First-principles data

## Zr5Li in P4/mmm, #123
DFT-PBEsol results
remark: without LO-TO splitting
ω_max(Γ): 365 cm-1

## YNiSi in P63/mmc
DFT-PBEsol results
remark: without LO-TO splitting
ω_max(Γ): 372 cm-1